Calculated properties

According to DFT (r2SCAN), triclinic PtInSi₂ (P1, triclinic) has a density ρ of 7.70 g/cm3, an energy above the convex hull of competing phases of 81 meV atom⁻¹, a cohesive energy per atom of 4.67 eV/atom and a DOS(E_F) of 0.23 per eV per atom. According to r²SCAN+U+rVV10, triclinic MnRhO₂(SeO₃) (P1, triclinic) has a V/N of 11.6 Å^3/atom. At the DFT (r2SCAN) level, monoclinic Cr₃Ni₃Pd (C2/m, monoclinic) shows a formation energy of -0.01 eV/atom. According to DFT (r2SCAN), orthorhombic ordered Zr₂.₅Ti₀.₅N (Pmmm, orthorhombic) has a density ρ of 6.33 g/cm3, an energy above the convex hull of competing phases of 16 meV atom⁻¹, a cohesive energy per atom of 6.38 eV/atom and a DOS(E_F) of 0.47 per eV per atom. At the r²SCAN+U level, orthorhombic LiNiOF (Pmc2₁, orthorhombic) shows a maximum magnetic moment on an individual atom of 1.68 μ_B, a μ_0M of 0.00 T and an energy by which FM order is favored over the best competing order of -10 meV per magnetic atom. At the DFT (r2SCAN) level, LiSr3OsO6 (C2/c) shows a shear elastic modulus of 36 GPa and a modulus of elasticity in tension of 96 GPa. According to DFT (r2SCAN), tetragonal Ba₃La₂Sb₄ (I4/mmm, tetragonal) has a density ρ of 4.89 g/cm3, an energy above the convex hull of competing phases of 303 meV atom⁻¹, a cohesive energy per atom of 3.81 eV/atom and a DOS(E_F) of 0.52 per eV per atom. At the DFT (r2SCAN) level, orthorhombic Ti₄N (Cmce, orthorhombic) shows a shear elastic modulus of 80.7 GPa and a modulus of elasticity in tension of 204 GPa. According to DFT (r2SCAN), orthorhombic CuCr₃S₅ (Pna2₁, orthorhombic) has a formation energy of -0.90 eV/atom. According to DFT (r2SCAN), hexagonal Ni₄AlSi₃ (P6̄m2, hexagonal) has a shear elastic modulus of 56 GPa and a modulus of elasticity in tension of 152 GPa. At the r²SCAN+rVV10 level, monoclinic NaSrCd₂GeBi (P2₁/m, monoclinic) shows a V/N of 26.4 Å^3/atom. At the DFT (r2SCAN) level, orthorhombic PtSc₂O₄ (Cmce, orthorhombic) (non-spin-polarized) shows a density ρ of 6.69 g/cm3 and a cohesive energy per atom of 6.39 eV/atom. In experiments on LiAlO2 (phase not stated), the formation enthalpy is -1188.7 kJ/mol, or -3.0799 eV/atom (298 K). At the DFT (r2SCAN) level, tetragonal LiAlO₂ (I4̄2d, tetragonal) shows a formation energy of -2.94 eV/atom. According to r²SCAN+U+rVV10, monoclinic Fe₁₄O₁₉(OH)₄·H₂O (C2, monoclinic) has a formation energy of -1.57 eV/atom. According to DFT (r2SCAN), triclinic Cu₅Si₂S (P1̄, triclinic) has a V/N of 14.4 Å^3/atom. According to r²SCAN+rVV10, trigonal BaSr₃Ag₄Bi₄ (P3̄m1, trigonal) has a magnetization M of 0.00 μB per atom. As measured, Mn3Pt (Pm-3m) has a bulk modulus of 111 GPa. According to DFT (r2SCAN), Mn3Pt (P-4m2) has a bulk modulus B_0 of 122 GPa. According to DFT (r2SCAN), monoclinic Bi₂RuO₆ (C2/c, monoclinic) has a density ρ of 8.66 g/cm3, an energy above the convex hull of competing phases of 13 meV atom⁻¹ and a cohesive energy per atom of 4.26 eV/atom. At the DFT (r2SCAN) level, rhombohedral SmAgUO₅ (R3̄m, rhombohedral) shows a V/N of 12.9 Å^3/atom. According to DFT (r2SCAN), monoclinic SrCuRuO₅ (C2/c, monoclinic) has a maximum magnetic moment on an individual atom of 1.50 μ_B, a μ_0M of 0.00 T and an energy by which FM order is favored over the best competing order of -78 meV per magnetic atom. At the r²SCAN+rVV10 level, Ir2VO7 (P-1) shows a density ρ of 8.76 g/cm3, an energy above the convex hull of competing phases of 39 meV atom⁻¹, a cohesive energy per atom of 5.44 eV/atom and a DOS(E_F) of 0.33 per eV per atom. At the r²SCAN+rVV10 level, trigonal Cu₆InP₃ (P3m1, trigonal) shows a formation energy of -0.10 eV/atom. At the DFT (PBEsol) level, rhombohedral Ti₂Mn₄NiAl₃ (R3̄m, rhombohedral) shows a theoretical bandgap energy of 0.00 eV. At the DFT (r2SCAN) level, orthorhombic NaCuHfS₃ (Cmcm, orthorhombic) (remark: the crystal is unstable) shows an energy to release solid elemental sulfur of 0.92 eV per S atom. At the DFT (r2SCAN) level, tetragonal Ni₂Pd₂Au (I4/mmm, tetragonal) shows a shear elastic modulus of 54 GPa and a modulus of elasticity in tension of 148 GPa. Experimentally, Sb2S3 (Pnma) has a band gap of 1.72 eV (stibnite). At the DD-RSH-CAM with spin-orbit coupling level, stibnite Sb₂S₃ shows a theoretical bandgap energy of 1.74 eV. According to r²SCAN+DMFT at 600 K with a fixed double counting, paramagnetic, Y2Fe2GaGe2Si (Amm2) (double counting: fixed, bands: r2scan, kelvin: 600) has a DMFT gap in the paramagnetic phase of 0.0 eV, a maximum single-axis long-lived local moment of the paramagnetic phase from DMFT of 1.13 μ_B and a largest single-axis instantaneous local moment from dynamical mean-field theory of 2.02 μ_B. According to DD-RSH-CAM with spin-orbit coupling, CuPt-type In₀.₅Ga₀.₅P has a theoretical bandgap difference (lowest direct − fundamental, DD-RSH-CAM) of 0.00 eV. According to DFT (r2SCAN), hexagonal ScZrMn₃Ga (P6₃mc, hexagonal) has a bulk modulus B_0 of 83 GPa. At the hybrid DFT (HSE06) level, monoclinic ClF (P2₁/c, monoclinic) shows a theoretical minimum direct band gap of 3.71 eV. According to DFT (r2SCAN), monoclinic Zn₂In₂NbN₅ (P2₁, monoclinic) has a magnetization M of 0.00 μB per atom. At the r²SCAN+U level, monoclinic Cu₃SnO₅ (C2/c, monoclinic) (remark: the magnetic order is undecided) shows a maximum magnetic moment on an individual atom of 0.69 μ_B, a μ_0M of 0.00 T and an energy by which FM order is favored over the best competing order of -14 meV per magnetic atom.